DFT results

1. single-silanol-terminated (101) surface of α-cristobalite SiO2 with a hydroxyl density of 4.9 nm⁻², etch step (*O)3GeF + HF(g) → (*O)2GeF2 + *OH (HF breaking the Ge-O back bond; Ge in place of the reacting Si atom), simulation cell of 1.63 nm²: HSE06-D3(BJ)//r2SCAN+rVV10 calculated thin-slab energy gap before the reaction step, taking surface states into account 7.53 eV, position of the slab's highest filled level prior to reaction, with the vacuum level set to zero -9.20 eV, slab LUMO energy vs. vacuum before the reaction step -1.67 eV, calculated E_g of the thin slab at the TS, surface states included 7.18 eV, calculated gap between the highest occupied and lowest unoccupied levels of the thin slab with adsorbed products, including surface states 7.44 eV
2. amorphous Si3N4 with 4.3 NH2 and 4.3 NH per nm², etch step (*N)SiF3 + HF(g) → *NH + SiF4(g) (HF breaking the last Si-N back bond; once the site has reacted with 2 HF; the site also has a dative bond to *NH2), at the Si that starts bonded to F at 1.61, F at 1.61, F at 1.63, N at 1.73 and N at 2.15 Å, whose 1.73 Å bond breaks, 1.16 nm² cell: HSE06-D3(BJ)//r2SCAN+rVV10 (remark: its edge-sharing tetrahedra may be unusually reactive; one patch of a glass that a learned potential made; one site of one small amorphous model; the surface is metastable, as it has a lower form) calculated E_LUMO − E_HOMO of the reacted thin slab (surface states counted, any gas product removed) 4.46 eV, E_HOMO − E_vac of the slab (after the step, any gaseous product desorbed) -5.29 eV, lowest unoccupied energy level of the slab relative to vacuum after the reaction step and removal of any gaseous product -0.83 eV